Calculated properties

compound, space group, case, theory, computed band gap [eV], observed
AlCr3Pt12, P4/mmm, -, WC, 0.00, -
Al6N5P, R3, -, HSE06, 3.81, -
sodium carbonate (Na2CO3), P63/mmc, "-1.5% biaxial strain in the (0001) plane, other dimensions held", PBEsol, 3.25, -
Ga2GeSe4, -, 2D sheet, HSE06, 0.00, -
InNSn2, R3m, -, PBEsol, 0.00, -
Br2I4Sn3, P-3m1, at 2 GPa, evGW0@PBEsol, 2.30, -
C2Cr3N3Ta2, P3m1, -0.75% biaxial strain in the (0001) plane, PBEsol+DMFT, 0.00, -
Au2ClF3, C2, +1.8% shear strain between [001] and [010], HSE06+D3(BJ), 0.40, -
Cl5CuK4, R3m, -, HSE06, 3.15, -
Ge2SbScTe5, P3m1, -1% biaxial strain in the (0001) plane, GLLB-SC, 0.77, -
Ga4S4SeTe, C2/m, at 12 GPa, MS1, 0.00, -
O6Se2Zr, P-3m1, +1.5% biaxial strain in the (0001) plane, DSH, 6.63, -
La2Zr2O7, Fd-3m, -, vdW-DF-cx, 3.92, -
Co2MgPd9, I4/mmm, -, PBEsol+DMFT, 0.00, -
HfNb2O10W, P4, at 10 GPa, AM05, 1.73, -
zinc-blende ZnSe, F-43m, +3.6% shear strain between [110] and [001], HSE06, 2.23, unstrained ZnSe (F-43m): band gap = 2.7 eV (bulk)
Cu3Au-type Pt3Sn, -, +3.6% shear strain between [110] and [001], LDA, 0.00, -
Pt6AlIn, P4/mmm, P4/mmm order with 33% unlike pairs, optB88-vdW, 0.00, -
CaCuGa2Pd, I-4m2, at 10 GPa, HSE06, 0.00, -
V2B, I4/mcm, at 10 GPa, AM05, 0.00, -
Ge2Y, I41/amd, on the lattice of YSi2, LDA, 0.00, "unstrained Ge2Y (Cc (tetragonal), I41/amd): band gap = 0 eV (a metal, no gap)"
HfLu5N6, C2/m, -, HSE06, 0.00, -
Sn2Ge3Te5, R-3m, -, HSE06, 0.23, -
arsenic (As), R-3m, -, HSE06+D3(BJ), 1.89, As (grey amorphous): band gap = 1.2 eV (300 K)
MgPb3Se4, P-43m, -, GW (G₀W₀@r2SCAN), 1.46, -
monoclinic Nb12O29, -, -1.6% biaxial strain in the (100) plane, PBEsol, 0.00, -
stannite Cu2HgSiTe4, I-42m, -, HSE06, 0.87, -
LaSc2Si4, Immm, -, r²SCAN, 0.00, -
LuNOV, P4/mmm, -, HSE06, 1.98, -
AlO3Si, P-31m, +1% biaxial strain in the (0001) plane, GW (G₀W₀@r2SCAN), 8.01, -
MgMo2O8Zn, P2, +1.5% shear strain between [010] and [001], AM05, 2.32, -
FeMn5, Cmmm, -, HSE06, 0.00, -